With r2SCAN meta-GGA, we obtain for SrZrPd2 (P4/mmm) a free-carrier plasma frequency of 4.16 eV, a root-mean-square Fermi velocity of 5.02 ×10⁵ m/s, a ρλ of 15.2 ×10⁻¹⁶ Ω m², a minimum plasma energy ħω_p of 3.27 eV, an ω_p,max of 4.54 eV and a resistivity scaling figure of merit ρλ for the best axis of 13.6 ×10⁻¹⁶ Ω m².
With r2SCAN+rVV10, we obtain for SnCuLa3Se7 (No. 173) a centre of gravity of the occupied Sn 5s states with respect to the top of the valence band of -8.21 eV, a Sn 5p orbital occupancy per atom of 2.1, a Se 4p orbital occupancy per atom of 4.6 and a centre of gravity of the occupied Se 4p states with respect to the top of the valence band of -2.30 eV.
With r2SCAN meta-GGA, we obtain for Ga3IrCa2 (No. 194) a CIE 1976 lightness of 77, a color coordinate a* of 1, a CIELAB yellow-blue coordinate b* of -1 and a metric chroma C*_ab of 2.
Calculations on potassium yttrium borohydride (KY(BH4)4) (No. 63) with r2SCAN shifted to the HSE06 gap yield a refractive index in the long-wavelength limit of 1.55, an electronic dielectric constant of 2.39, an index of refraction at 589 nm of 1.56, a long-wavelength refractive-index anisotropy of 0.011, a birefringence value (Δn) at λ = 589 nm of 0.012 and an Abbe number V_d of 43.